Ti2Au2Al [I4/mmm] by GGA-PBEsol => formation enthalpy -0.4 eV per atom
CsRbSeO4 [C2/m, #12] by r²SCAN => formation enthalpy -1.5 eV per atom